NZr (space group Fm-3m, No. 225) (constant hydrostatic P = 8 GPa, tension ∥ [100], other σ<sub>ij</sub> relaxed, σ and ε referenced to the state under P alone) was studied in r2SCAN (remark: past the first instability in r2SCAN), where its length of the most stretched Zr–N bond at 10% tensile strain equals 2.498 Å, its length of the most stretched Zr–N bond at 12.5% tensile strain equals 2.555 Å, its length of the most stretched Zr–N bond at 13.4% tensile strain equals 2.577 Å, its length of the most stretched Zr–N bond at 15% tensile strain equals 2.612 Å and its length of the most stretched Zr–N bond at 17.5% tensile strain equals 2.669 Å.